H-covered Si₀.₅Ge₀.₅(100)-(2×1) in which both atoms of every dimer carry one H each, reaction Ge-H* + BuSH → Ge-SBu* + H2 (BuSH = butanethiol), A = 1.22 nm² per cell; r²SCAN+rVV10 (remark: one random arrangement of the alloy); H-H separation at the saddle point (bond formed in the reaction): 0.78 Å; S–Ge separation at the saddle point for the bond that forms: 3.76 Å; dTS(Ge–H) of the bond cleaved in the reaction: 2.20 Å; dTS(S–H) of the bond cleaved in the reaction: 2.35 Å; minimum possible magnitude of the transition state's imaginary frequency: 229 cm^-1
Si(110), with one H on each top Si atom, reaction Si-H* + PH2(tBu) → Si-PH(tBu)* + H2 (PH2(tBu) = (tert-butyl)phosphine), 1.25 nm² cell; r²SCAN+rVV10; H-H separation at the saddle point (bond formed in the reaction): 1.14 Å; P–Si separation at the saddle point for the bond that forms: 2.38 Å; dTS(Si–H) of the bond cleaved in the reaction: 1.80 Å; dTS(P–H) of the bond cleaved in the reaction: 1.57 Å; minimum possible magnitude of the transition state's imaginary frequency: 1235 cm^-1